Computed values

Task: estimate the HSE06@PBE result for mercury beryllium sulfide (HgBeS2) (R3m, No. 160).
Answer: calculated band gap E_g 1.9 eV

Task: estimate the DFT-HSE06 result for aluminum arsenide (AlAs) (-3.6% uniaxial strain along [110]).
Answer: calculated band gap E_g 1.8 eV
In experiments on unstrained AlAs (F-43m), the band gap is 2.16 eV (approximate).

Q: What does GW (G0W0 from LDA) give for indium phosphide (InP) (-1.5% biaxial strain in the (001) plane)?
A: The calculated band gap E_g is 1.3 eV.
When unstrained InP (F-43m) is measured, the band gap is 1.34 eV (298 K).

Q: What does LAK give for NaNCO (R3m, No. 160)?
A: The calculated band gap E_g is 4.7 eV.